First-principles data

crystal & symmetry & case & functional & result \\
\hline
trigonal Sc$_{2}$AlN$_{3}$ & P$\bar{3}$m1 & +2% biaxial strain in the (10-10) plane & GGA-PBEsol & energy relative to the unstrained cell 11.73 meV/atom; mean in-plane stress, positive in tension 9.049 GPa \\
tetragonal La$_{2}$O$_{2}$Te & I4/mmm & +3% biaxial strain in the (001) plane & PET-OMAD-S (machine-learned potential) & energy relative to the unstrained cell 14.76 meV/atom; mean in-plane stress, positive in tension 3.888 GPa \\
cristobalite-type BPO$_{4}$ & I$\bar{4}$ & +3% biaxial strain in the (100) plane & PET-OMAD-S+D3(BJ) (machine-learned potential) & energy relative to the unstrained cell 11.27 meV/atom; mean in-plane stress, positive in tension 5.551 GPa \\
cubic KTaO$_{3}$ & Pm$\bar{3}$m & -3.6% biaxial strain in the (001) plane, other dimensions held & PET-OMAD-S (machine-learned potential) & energy relative to the unstrained cell 58.67 meV/atom; mean in-plane stress, positive in tension -22.93 GPa \\
B1 BaS & - & -1.6% biaxial strain in the (110) plane & vdW-DF-cx & energy relative to the unstrained cell 4.652 meV/atom; mean in-plane stress, positive in tension -1.467 GPa \\
trigonal BaAlGeH & P3m1 & +2% biaxial strain in the (0001) plane, other dimensions held & CHGNet 0.3.0+D3(BJ) (machine-learned potential) & energy relative to the unstrained cell 5.093 meV/atom; mean in-plane stress, positive in tension 1.918 GPa \\
hexagonal diamond Si & P6$_{3}$/mmc & -3% biaxial strain in the (10-10) plane & GFN1-xTB (tight binding) & energy relative to the unstrained cell 22.54 meV/atom; mean in-plane stress, positive in tension -5.603 GPa \\
rutile SnO2 & P42/mnm & -1.5% biaxial strain in the (001) plane, other dimensions held & rigid-ion Morse (force field) & energy relative to the unstrained cell 8.543 meV/atom; mean in-plane stress, positive in tension -7.940 GPa \\
SiC & P3m1 & +2% uniaxial strain along [1-100] & PET-OMAD-S (machine-learned potential) & energy relative to the unstrained cell 5.676 meV/atom; uniaxial stress, positive in tension 8.275 GPa \\
zinc-blende InP & F-43m & +2% uniaxial strain along [111], other dimensions held & GFN1-xTB (tight binding) & energy relative to the unstrained cell 3.669 meV/atom; uniaxial stress, positive in tension 2.188 GPa \\
tetragonal BaCu$_{2}$Se$_{2}$ & I4/mmm & -1.5% biaxial strain in the (001) plane, other dimensions held & MACE-MPA-0 (machine-learned potential) & energy relative to the unstrained cell 3.515 meV/atom; mean in-plane stress, positive in tension -1.753 GPa \\
CaF2 & Fm-3m & +0.5% uniaxial strain along [001] & r2SCAN meta-GGA & energy relative to the unstrained cell -0.062 meV/atom; uniaxial stress, positive in tension 0.758 GPa \\
wurtzite ZnO & P6$_{3}$mc & +1.5% biaxial strain in the (0001) plane & Tersoff (force field) & energy relative to the unstrained cell 3.652 meV/atom; mean in-plane stress, positive in tension 3.316 GPa \\
rhombohedral MgGeN$_{2}$ & R3m & -1.5% biaxial strain in the (0001) plane & GGA-PBE & energy relative to the unstrained cell 5.758 meV/atom; mean in-plane stress, positive in tension -4.985 GPa \\
hexagonal ReB$_{2}$ & P6$_{3}$/mmc & +1% uniaxial strain along [0001], other dimensions held & PET-OMAD-S (machine-learned potential) & energy relative to the unstrained cell 2.501 meV/atom; uniaxial stress, positive in tension 8.735 GPa \\
NbSiAs & P4/nmm & +2% biaxial strain in the (001) plane & MACE-MPA-0 (machine-learned potential) & energy relative to the unstrained cell 15.50 meV/atom; mean in-plane stress, positive in tension 7.529 GPa \\